[MGGAC] As2BaMn2O (space group P4/mmm, no. 123), neutral interstitial H (H_{i}), 24-atom cell: density of electronic states g(E) within roughly 0.4 eV on either side of the Fermi level = 0.357 states/eV per atom, spin polarization ratio near the Fermi energy = 6.87 %, net spin magnetic moment per cell = 0.928 μ_B, maximum local spin moment = 3.899 μ_B